{"compound": "reaction CNH2* → NH2* + C* on Si-terminated ZrSi2(021) (axes c < a < b)", "method": "rev-vdW-DF2", "remark": "not checked against measurements", "energy change of the surface reaction, each species adsorbed on its own [eV]": -1.63}
{"compound": "interstitial C at the coincidence interface of tetragonal MoSi2(110) with bcc Ta(110)", "system": "one solute atom per 1.06 nm², matched at 3:7 surface cells, rotated by 24.7°, Ta strained by 1.4% and -3.1%", "method": "r²SCAN", "remark": "not checked against measurements; an idealized interface, with no sites tried inside the Ta", "ground-state-site segregation energy from an interstitial site in bulk MoSi2 (negative if energetically favourable) [eV]": -5.03}
{"compound": "Ni(CH2CHCH2)Cp adsorbed on Ni/Si-terminated NiSi(111)", "method": "detailed balance with unit sticking on r2SCAN+rVV10//rev-vdW-DF2", "remark": "the same calculation in rev-vdW-DF2 missed its lab check on binding energies", "log10 of the thermal desorption rate constant k_des in s⁻¹ at 200 °C": -3.7, "log10 of the thermal desorption rate constant k_des in s⁻¹ at 300 °C": 0.1, "log10 of the thermal desorption rate constant k_des in s⁻¹ at 400 °C": 2.8}
{"compound": "hydroxylated monoclinic HfO2(-111) surface (2.3 terminal OH/nm², 2.3 bridging OH/nm²)", "system": "C atom (in C7H11HfN; bonded to 3 H and N; one of 2 alike) of the adsorbed product of the step O-H* + O-Hf(C5H5)(NMe2)2* → (O)2Hf(C5H5)(NMe2)* + HNMe2 (earlier: HfCp(NMe2)3 binds at O-H and loses NMe2 as HNMe2), coverage 0.76 per nm²", "method": "PBEsol ΔSCF on r2SCAN+rVV10 geometries", "remark": "its lab check passed, but had no case like this; the product may have lower forms", "binding energy Eb of the carbon 1s level with respect to the vacuum level of the surface without adsorbates (calibrated to one measured line) [eV]": 290.32}
{"compound": "splitting of surface-bound SiH into adsorbed hydrogen and silicon atoms on Co(0001)", "method": "RPBE//rev-vdW-DF2", "remark": "the saddle is mainly another motion than the bond's breaking", "barrier height from the adsorbed reactant to the transition state [eV]": 0.55}
{"compound": "2,2,6,6-tetramethyl-3,5-heptanedione (enol) adsorbed on amorphous SiO2 with 4.1 Si-CH3 per nm²", "system": "coverage 0.34 per nm², reacted: C12H23O2 (with CH3 from the surface, on Si)", "method": "rev-vdW-DF2//r2SCAN+rVV10", "remark": "not checked against measurements; one small patch, and a learned potential made the glass; other products may be lower", "reactive adsorption energy relative to the gas-phase molecule (negative = exothermic) [eV]": -0.99}
{"compound": "thermal ALD of Mo on Mo(110) from Mo(PhEt)2, then chd", "system": "doses: 10 Pa for 2 s then 100 Pa for 10 s, with 5 s purges, PhEt: ethylbenzene, chd: 1,3-cyclohexadiene", "method": "a mean-field microkinetic model on rev-vdW-DF2 (worse than guessing on published processes)", "remark": "this model missed its lab check; the model has no sink for the precursor's carbon, so any that stays limits growth; no growth of Mo, with solid C favoured; that may be false, as this functional puts deposition too far uphill", "net Mo loading per cycle at T = 200 °C [atoms/nm²]": 0.00, "net Mo loading per cycle at T = 300 °C [atoms/nm²]": 0.00, "net Mo loading per cycle at T = 400 °C [atoms/nm²]": 0.00}
{"compound": "P substitutional at the Mo site of freestanding single-layer 2H-MoTe2", "method": "rev-vdW-DF2", "remark": "such values missed their lab check", "(1-/2-) level relative to the valence band maximum [eV]": 1.73, "(1-/2-) level's depth below the conduction band minimum [eV]": -0.62, "ε(-1/-2) − E_vac [eV]": -3.35}
{"compound": "amorphous In-Ga-Zn oxide (In:Ga:Zn = 5:1:3)", "system": "H atom (of a hydroxyl; nearest O at 1.003 and 1.64 Å; its O has In at 2.16 Å (which has 6 O), In at 2.17 Å (6 O), In at 2.38 Å (5 O)) at interstitial H (charge +1; as a hydroxyl; nearest metals Zn at 2.4 Å, In at 2.7 Å, In at 2.9 Å, In at 2.9 Å and In at 2.9 Å)", "method": "r²SCAN", "remark": "such values missed their lab check, which had only other elements; a learned potential made the glass; includes a lasting rearrangement of the glass", "quadrupolar coupling C_Q(²H) [MHz]": 0.185, "quadrupolar asymmetry parameter ηQ": 0.02}
{"compound": "the reaction MoH* → Mo* + H* on Si-terminated tetragonal MoSi2(112)", "method": "harmonic transition-state theory on optB88-vdW//rev-vdW-DF2", "remark": "the same calculation in rev-vdW-DF2 missed its lab check on barriers; the barrier may be too low, as DFT didn't follow the whole path", "log10(kf/s⁻¹) at 200 °C": 6.0, "log10(kf/s⁻¹) at 300 °C": 7.3, "log10(kf/s⁻¹) at 400 °C": 8.2, "lg(k_rev/s⁻¹) at 300 °C, site-normalised, unit coverages": 6.1}
{"compound": "amorphous In-Ga-Zn oxide (In:Ga:Zn = 2:2:1)", "system": "O atom (neighbours Ga at 1.84 Å (which has 4 O), In at 2.20 Å (6 O), In at 2.32 Å (6 O), In at 2.40 Å (5 O)), defect-free, quenched sample 3, 1 eV broadening, energy scale calibrated to ZnO's measured peak", "method": "r2SCAN with half a core hole", "remark": "such values missed their lab check; a learned potential made the glass", "photon energy at which the O K-edge absorption cross section first reaches 0.25 Mb [eV]": 531.62, "spectral centroid Ec of the oxygen K-edge absorption in the range 528 to 548 eV [eV]": 538.44, "O K-edge XANES peak energy (peak 1 of 3) [eV]": 533.3, "O K-edge photoabsorption peak location (no. 2 of 3) [eV]": 538.2, "energy of the 3rd of 3 peaks in the O K-edge XAS spectrum [eV]": 544.6}
{"compound": "h-BN-like GaN with 33.3% Y substitution on the cation sublattice, layers constrained to be planar", "system": "clamped to the wurtzite phase's (0001) plane at -3% biaxial strain, one quasi-random Ga32Y16N48 cell", "method": "r2SCAN+rVV10", "remark": "not checked against measurements", "energy above the wurtzite film [meV per formula unit]": 418.4}
{"compound": "O-O bond scission in adsorbed O2 to give 2 O* on Rh(211) precovered by 16.9 O nm⁻²", "system": "1.07 nm² cell", "method": "harmonic transition-state theory on RPBE//rev-vdW-DF2", "remark": "the surface itself rearranges; the layer rearranges into a higher form than its reference, and a lower one may exist; the layer has a lower arrangement that the search missed; may include a further rebuilding of the surface; the layer is metastable", "log10(kf/s⁻¹) at 200 °C": 10.5, "log10(kf/s⁻¹) at 300 °C": 11.0, "log10(kf/s⁻¹) at 400 °C": 11.3}
{"compound": "a-TiO2 with an OH site density of 4.1 sites/nm²", "system": "reaction O-H* + MoO2Cl2 → O-MoO2Cl* + HCl at a full inhibitor layer of (dimethylamino)trimethylsilane (bound by SiMe3(NMe2) + H* → SiC3H9* + C2H7N; 3.4 per nm²), less one molecule per cell,, 1.46 nm² cell", "method": "r2SCAN+rVV10", "remark": "one patch of a glass that a learned potential made", "reacting H-Cl distance at the transition state [Å]": 1.55, "reacting Mo-O distance at the transition state [Å]": 2.46, "reacting O-H distance at the transition state [Å]": 1.21, "reacting Mo-Cl distance at the transition state [Å]": 2.93}
{"compound": "H3PO4-mediated water attack that cleaves the Si–O bond of Si(CH3)3-OSiH3 (a molecular model of a low-κ organosilicate) in aqueous solution", "system": "3 further explicit waters, etchant at 1 mol/L, direct path with no adduct", "method": "ωB97M-V/C-PCM//B3LYP-D4", "remark": "this method missed its lab check", "G(reactant complex) − G(separated reactants) at 25 °C [kJ/mol]": 24.7, "Gibbs energy at 25 °C of the activated complex (forming Si···O, breaking Si···O, transfer of 2 H) minus that of the isolated reactants [kJ/mol]": 110.5, "ΔG of the product complex vs. separated reactants (25 °C) [kJ/mol]": 31.3}
{"compound": "niobium metal", "space_group": "Im-3m, no. 229", "system": "Ti at a substitutional site", "method": "PBEsol + defect scattering theory", "Δρ0/c in the dilute limit [μΩ cm per at.%]": 0.956}
{"compound": "amorphous Al2O3 with 7.2 OH per nm²", "system": "Mo(CO)6 adsorbed on a full inhibitor layer of bis(dimethylamino)dimethylsilane (bound by SiMe2(NMe2)2 + H* → SiC4H12N* + C2H7N; 1.8 per nm²), 1.11 nm² cell, gas at 10 Pa", "method": "transition-state theory on rev-vdW-DF2//r2SCAN+rVV10", "remark": "not checked against measurements; one patch of a glass that a learned potential made; the slab has a lower form; with estimated vibrations", "base-10 logarithm of the equilibrium fractional coverage of the intact adsorbate at 250 °C, without reactions": -9.2}
{"compound": "Pca2₁ Hf0.5Zr0.5O2 with 6.25% Gd on cation sites, compensated by vacancies on 1.56% of O sites", "system": "(001) film at -2% biaxial strain, one quasi-random Hf15Zr15Gd2O63 cell, uniform polarization reversal with the polar and spacer layers swapping roles", "method": "r²SCAN", "remark": "not checked against measurements", "ΔEsw (switching barrier) [meV per formula unit]": 53.4, "E_reversed − E_initial (dopants fixed in place) [meV per formula unit]": 25.3, "switched charge density along c divided by two (Ps) [μC/cm2]": 53.0}
{"compound": "gas-phase dissociative ionization e⁻ + BCl2(OSiMe3) → BCl(OSiMe3) + Cl⁺ + 2 e⁻", "method": "B2GP-PLYP-D3(BJ)//ωB97X-D3(BJ)", "remark": "not checked against measurements", "thermochemical threshold at 0 K [eV]": 17.97}
{"compound": "the gas-phase dissociative electron attachment e⁻ + TeHCl → TeH + Cl⁻", "method": "PBE0-D3(BJ)//ωB97X-D3(BJ)", "remark": "not checked against measurements", "thermochemical threshold at 0 K [eV]": -1.01}
{"compound": "breakdown of CCCHCC already adsorbed on Al/Ni-terminated NiAl(110) into CHCC* and C2*", "method": "harmonic transition-state theory on rev-vdW-DF2", "remark": "this method missed its lab check on barriers", "log10(kf/s⁻¹) at 200 °C": -4.5, "log10(kf/s⁻¹) at 300 °C": -1.4, "log10(kf/s⁻¹) at 400 °C": 0.8, "lg(k_rev/s⁻¹) at 300 °C, site-normalised, unit coverages": 2.1}
{"compound": "gaseous In(hfac)", "system": "name: (hexafluoroacetylacetonato)indium", "method": "ωB97X-D3(BJ)", "Hirshfeld charge on In [e]": 0.40, "Hirshfeld charge on the hexafluoroacetylacetonato ligand [e]": -0.40}
{"compound": "transition state for gas-phase ligand exchange between Rh(CH2CHCH2)(CO)2 and SiH2Cl2 to give RhCl(CO)2 and SiH2ClCH2CHCH2", "system": "singlet path, step 1 of 2", "method": "ωB97X-D3(BJ)", "absolute frequency of the imaginary mode [cm⁻¹]": 106, "length of the extra rhodium-silicon bond connecting the two reaction partners [Å]": 2.60, "order of the additional rhodium-silicon bond between the two reacting species from Mayer analysis": 0.41, "Hirshfeld group charge Q of the atoms originating from the first reactant [e]": 0.20}
{"compound": "a-Ta2O5", "system": "one H2O molecule, at one cell's bottleneck, in a ring of 7 Ta and 7 O atoms, centred 1.98 Å from the nearest atom of the undisturbed glass, closest contact H to O 1.80 Å, at the transition state", "method": "r2SCAN+rVV10", "remark": "a learned potential made the glass; bonds of the glass change; for the intact gas, which may also react with the glass; one of the path's saddles is unconfirmed, so the barrier may be too low; a lower path may be missing", "net AIM charge on the molecule [e]": 0.02, "maximum bond length in the molecule [Å]": 0.977, "max. glass-atom displacement [Å]": 0.95, "strain energy E_strain of the host glass [eV]": 1.17}
{"compound": "amorphous multicomponent oxide with In, Ga and Zn cations in a mole ratio of 1:1:2", "system": "O atom (bonded to 1 In and 3 Zn at 1.94 to 2.08 Å), defect-free, quenched sample 4", "method": "HSE06 on r2SCAN geometries", "remark": "such values missed their lab check; a learned potential made the glass", "NQCC C_Q for ¹⁷O [MHz]": -2.41}
{"compound": "Si(001)-(2×1) slab with the remaining surface sites passivated by hydrogen", "system": "gain peak (mostly the Si-H stretch of SiH bonded to three Si) in the infrared difference spectrum (after less before, reacting groups only, field normal to the surface, 20 cm-1 line width) of the step Cl* + H* → HCl(g) (with one atom from each of two neighbouring top atoms that aren't dimerised (SiH-Cl and SiH-H); each site atom also has an outer H), 2.4 nm² cell", "method": "r2SCAN+rVV10", "remark": "not checked against measurements; this method's intensities are noisy on Si and Ge, and weak ones by twofold or more; the product may have lower forms", "increase in IIR per cell, reported as one line of the same peak amplitude [km/mol]": 34}
{"compound": "titanium mononitride", "space_group": "Fm-3m, no. 225", "system": "vacancies created by randomly removing Ti atoms, 2.9 per 100 lattice sites, or 6% of the Ti sites", "method": "PBEsol", "electronic density of states at the Fermi energy, N(EF) [states/(eV atom)]": 0.37}
{"compound": "splitting of surface-bound BI into adsorbed boron and iodine atoms on Cu(111)", "method": "r2SCAN+rVV10//rev-vdW-DF2", "remark": "not checked against measurements", "energy change of the surface reaction, each species adsorbed on its own [eV]": 0.03}
{"compound": "cyclo[C(CHCH3)CHCHCHCH] adsorbed on Ir(111) precovered with 5.8 O per nm²", "system": "1.03 nm² cell", "method": "RPBE//rev-vdW-DF2", "remark": "the same calculation in rev-vdW-DF2 missed its lab check on clean surfaces", "surface binding energy of the adsorbate, Eb (negative if bound) [eV]": -0.95, "change in E_ads with respect to the pristine surface (positive = less strongly bound) [eV]": 0.72}
{"compound": "the aqueous cleavage of the Sb-O bond of Sb(OH)2-OSb(OH)2 (a cluster model of the native oxide of a III-V compound of Sb) by HF", "system": "3 further explicit waters, etchant at 1 mol/L, an alternative to the lowest path found, associative path", "method": "PBE0-D3(BJ)/SMD//B3LYP-D4", "remark": "this method missed its lab check; rough, as a constrained structure stands in for a saddle", "overall free-energy barrier ΔG‡ (25 °C, largest climb from the reactants or any earlier minimum) [kJ/mol]": 41.0}
{"compound": "wurtzite gallium(III) nitride", "space_group": "P63mc, no. 186", "system": "Ga-on-N antisite defect, net spin 1 μB at charge -1 and 0 μB at charge -2", "method": "DD-r2SCAN", "remark": "the carrier changes its orbital on the way; such barriers missed their lab check, and real ones can be far lower", "classical electron capture barrier at charge -1 from the configuration coordinate diagram [eV]": 0.03, "Marcus barrier height for electron trapping at the defect with charge -1 [eV]": 0.03}
{"compound": "La3Pd5Si", "space_group": "Imma, no. 74", "system": "r2SCAN structure, axes a < c < b", "method": "HSE06", "average Fermi velocity [×10⁵ m/s]": 3.94}